Calculated properties

CsLaLuF₇ in Amm2, #38 / DFT-PBEsol (remark: doubtful) / hole effective mass mh* harmonically averaged over directions 7.031 m₀
Ge₄S₂SeTe in Cm, #8 / TASK / hole effective mass mh* harmonically averaged over directions 0.204 m₀
CdGaAsS in R3m, #160 / DFT-r2SCAN / hole effective mass mh* harmonically averaged over directions 0.150 m₀
Sr₄AsBiO in I4mm, #107 / DFT-r2SCAN (remark: doubtful) / hole effective mass mh* harmonically averaged over directions 0.328 m₀
Cu₂CrAlO₄ in C2/m, #12 / DFT-r2SCAN (remark: doubtful) / hole effective mass mh* harmonically averaged over directions 1.604 m₀
K₂Li₄AsSb in Pmm2, #25 / r²SCAN+SOC / hole effective mass mh* harmonically averaged over directions 0.406 m₀
AgAuAs₂O₄ in Pm, #6 / EV93 (remark: doubtful) / hole effective mass mh* harmonically averaged over directions 0.640 m₀
YInO₃ in Cm, #8 / DFT-r2SCAN (remark: doubtful) / hole effective mass mh* harmonically averaged over directions 3.668 m₀